Compound  Case  Functional  Remark  Result
a-Al2O3 with a surface OH coverage of 7.2 per nm²  reaction O-[C3H9Si]* + ZnEt2 → O-ZnEt* + [C3H9Si]Et (ZnEt2 = diethylzinc) at a full inhibitor layer of (dimethylamino)trimethylsilane (bound by SiMe3(NMe2) + H* → SiC3H9* + C2H7N; 2.7 per nm²), at a gas pressure of 10 Pa, in a 1.11 nm² simulation cell  transition-state theory on ωB97M-V//r2SCAN+rVV10  not checked against measurements; one patch of a glass that a learned potential made; the slab has a lower form; with estimated vibrations  decadic logarithm of the rate coefficient in s⁻¹ for reaction out of the adsorbed state at 250 °C -6.0
β-Si3N4(0001) with 6.0 OH and 6.0 NH per nm², carrying the product of O-H* + Mo(C6H6)2 → O-Mo(C6H6)(C6H6·H)*  reaction Mo(C6H6)(C6H6·H)* + H2 → MoH(C6H6)(C6H6·H)* + H* (with that H on an atom that held the fragment), at a gas pressure of 10 Pa, in a 1.50 nm² simulation cell  transition-state theory on r2SCAN+rVV10  not checked against measurements; a higher saddle may lie on the way; a lower path may exist; the slab has a lower form; with estimated vibrations  log10 of the attempt frequency for reaction from the adsorbed state in s⁻¹ at 250 °C 11.0; decadic logarithm of the rate coefficient in s⁻¹ for reaction out of the adsorbed state at 250 °C 1.3
Si(100)-(2×1) with one Si–OH and one Si–H per dimer and all Si–OH sites along the same edge of the row  reaction O-H* + Hf(NMe2)4 → O-Hf(NMe2)3* + HNMe2 (Hf(NMe2)4 = tetrakis(dimethylamido)hafnium) at a full inhibitor layer of (dimethylamino)trimethylsilane (bound by SiMe3(NMe2) + H* → SiC3H9* + C2H7N; 3.4 per nm²), less one molecule per cell,, surface cell area 1.18 nm²  r2SCAN+rVV10  not checked against measurements  final-state energy with products adsorbed, relative to reactants at infinite separation -1.50 eV; ΔE_r for non-interacting reactants going to non-interacting products -1.44 eV
TiN(100) (clean surface)  reaction [C6H6N]* + Mo(MeCp)(CO)2(NO) → [C6H6N]Mo(MeCp)(CO)(NO)* + CO (Mo(MeCp)(CO)2(NO) = dicarbonyl(methylcyclopentadienyl)(nitrosyl)molybdenum) at a full inhibitor layer of aniline (bound by aniline → C6H6N* + ½ H2; 4.5 per nm²), at a gas pressure of 10 Pa, in a 1.78 nm² simulation cell  transition-state theory on optB88-vdW//r2SCAN+rVV10  not checked against measurements; from a constrained structure, not a true saddle; its electronic state is in doubt; the final products' energy is unknown; with estimated vibrations  log10 of net reaction events per site per second at 150 °C, disregarding competing reactions -47.2; log10 of net reaction events per site per second at 250 °C, disregarding competing reactions -38.8; log10 of net reaction events per site per second at 350 °C, disregarding competing reactions -33.1
a-HfO2 with a surface OH coverage of 6.7 per nm²  reaction Hf(NMe2)4 → HfC8H24N4(H)* (in which the surface's O-H bond parts, with what it took from the surface in brackets; Hf(NMe2)4 = tetrakis(dimethylamido)hafnium) at a full inhibitor layer of p-toluidine (bound by toluidine + OH* → C7H8N* + H2O; 4.2 per nm²), surface cell area 1.19 nm²  r2SCAN+rVV10  not checked against measurements; a higher saddle may lie on the way; one patch of a glass that a learned potential made  E_TS − E(separated reactants) 2.46 eV; activation energy E_a referenced to the adsorbed state 3.13 eV
pristine Cu(111)  reaction Ru(PhEt)(Et-chd) → Ru(PhEt)* + Et-chd* (Ru(PhEt)(Et-chd) = (1-ethyl-1,4-cyclohexadiene)(ethylbenzene)ruthenium) at a full inhibitor layer of butanethiol (bound by BuSH → C4H9S* + ½ H2; 6.1 per nm²), at a gas pressure of 10 Pa, in a 1.48 nm² simulation cell  transition-state theory on r2SCAN+rVV10  not checked against measurements; a structure isn't fully relaxed; a surface atom is drawn up, over an unknown barrier; from a constrained structure, not a true saddle; its electronic state is in doubt; the final products' energy is unknown; with estimated vibrations  log10 of net reaction events per site per second at 150 °C, disregarding competing reactions -53.6; log10 of net reaction events per site per second at 250 °C, disregarding competing reactions -43.2; log10 of net reaction events per site per second at 350 °C, disregarding competing reactions -36.2
amorphous Si2N2O with 1.7 NH2, 3.4 OH and 3.4 NH per nm²  tetrakis(dimethylamido)hafnium adsorbed on a full inhibitor layer of (dimethylamino)trimethylsilane (bound by SiMe3(NMe2) + H* → SiC3H9* + C2H7N; 2.5 per nm²), less one molecule per cell,, 1.18 nm² cell  transition-state theory on optB88-vdW//r2SCAN+rVV10  not checked against measurements; one patch of a glass that a learned potential made; the slab has a lower form; with estimated vibrations  Arrhenius desorption activation energy of the intact molecule at 250 °C 1.02 eV; log10(k_des/s⁻¹) for molecular desorption at 150 °C 6.9; log10(k_des/s⁻¹) for molecular desorption at 250 °C 9.3; log10(k_des/s⁻¹) for molecular desorption at 350 °C 10.8
OH-terminated wz-CoO(0001), 5.7 bridge-bonded OH per nm², a model for cobalt's native oxide  reaction [C2H5O]* + Hf(NMe2)4 → NMe2* + [C2H5O]Hf(NMe2)3 (Hf(NMe2)4 = tetrakis(dimethylamido)hafnium) at a full inhibitor layer of ethanol (bound by EtOH + OH* → C2H5O* + H2O; 5.7 per nm²), at a gas pressure of 10 Pa, in a 1.40 nm² simulation cell  transition-state theory on HSE06-D3(BJ)//r2SCAN+rVV10  not checked against measurements; an unconfirmed saddle; other bonds change too; with estimated vibrations  log10(k_rev/s⁻¹) at 250 °C -2.8
amorphous SiO2 with 4.1 OH per nm²  reaction [C6H5O3P]H* + Ru(EtCp)2 → [C6H5O3P]Ru(EtCp)* + EtCpH (Ru(EtCp)2 = bis(ethylcyclopentadienyl)ruthenium) at a full inhibitor layer of phenylphosphonic acid (bound by PhPO3H2 + OH* → PC6H6O3* + H2O; 3.4 per nm²), 1.45 nm² cell, gas at 10 Pa  transition-state theory on rev-vdW-DF2//r2SCAN+rVV10  not checked against measurements; from a constrained structure, not a true saddle; one patch of a glass that a learned potential made; the slab has a lower form; with estimated vibrations  log10 of net reaction events per site per second at 150 °C, disregarding competing reactions -25.0; log10 of net reaction events per site per second at 250 °C, disregarding competing reactions -20.9; log10 of net reaction events per site per second at 350 °C, disregarding competing reactions -18.0
Mo(110), with half a layer of O in threefold hollows (2×1)  HfCl4 adsorbed, 1.12 nm² cell  r2SCAN+rVV10  -  nearest-neighbour distance from the molecule's Hf to surface Mo 3.17 Å
bare W(110)  reaction [C4H9S]* + Mo(C6H6)2 → [C4H9S]Mo(C6H6)* + C6H6 at a full inhibitor layer of butanethiol (bound by BuSH → C4H9S* + ½ H2; 6.1 per nm²), 1.48 nm² cell  rev-vdW-DF2//r2SCAN+rVV10  not checked against measurements; from a constrained structure, not a true saddle  activation energy E_a referenced to the adsorbed state 9.56 eV
amorphous Ta2O5 with 4.7 OH per nm², carrying the product of O-H* + MoOCl4 → O-MoOCl3* + HCl  reaction MoOCl3* + H2 → MoHOCl2* + HCl, 1.27 nm² cell  r2SCAN+rVV10  one patch of a glass that a learned potential made; the precursor's own reaction is doubtful; the slab has a lower form  d_TS(H–Cl) of the bond formed in the reaction 1.68 Å; d_TS(Mo–H) of the bond formed in the reaction 1.93 Å; H-H separation in the transition state, bond broken in the reaction 0.91 Å; d_TS(Mo–Cl) of the bond cleaved in the reaction 3.05 Å; minimum possible magnitude of the transition state's imaginary frequency 394 cm⁻¹; zero-point energy difference between the transition state and the separated reactants 0.11 eV
GaN(0001) surface terminated by OH on three quarters of the top Ga and by H2O on the remaining quarter  reaction O-H* + MoO2Cl2 → O-MoOCl2(OH)*, surface cell area 1.05 nm²  r2SCAN+rVV10  this method missed its lab check on barriers; other bonds change too; the polar slab has an unscreened field; the slab has a lower form  E_TS − E(separated reactants) -0.74 eV
amorphous MoO3 with 4.1 OH/nm² (native-oxide model for Mo) after O-H* + MoO2Br2 → O-MoO2Br* + HBr  reaction MoO2Br* + H2 → (MoO2Br·H2)* (with its H-H bond parted), surface cell area 1.46 nm²  r2SCAN+rVV10  not checked against measurements; one patch of a glass that a learned potential made; the path was followed in a higher electronic state; the precursor's own reaction is doubtful  final-state energy with products adsorbed, relative to reactants at infinite separation -0.99 eV
pristine Ir(111)  HfCl4 adsorbed on a full inhibitor layer of (dimethylamino)trimethylsilane (bound by SiMe3(NMe2) → SiC5H14N* + ½ H2; 1.9 per nm²), surface cell area 1.59 nm²  transition-state theory on r2SCAN+rVV10  not checked against measurements; the inhibitors move aside, over an unknown barrier; with estimated vibrations  base-10 logarithm of the Arrhenius A factor for non-dissociative desorption in s⁻¹ at 250 °C 17.3
Si0.5Ge0.5(100)-(2×1), with one H on each dimer atom  reaction Ge-H* + MoO2Cl2 → Ge-MoO2Cl* + HCl, 1.22 nm² cell, gas at 10 Pa  transition-state theory on optB88-vdW//r2SCAN+rVV10  r2SCAN+rVV10 missed its lab check on sticking probabilities; one random arrangement of the alloy; with estimated vibrations  decadic logarithm of the rate coefficient in s⁻¹ for reaction out of the adsorbed state at 250 °C 2.6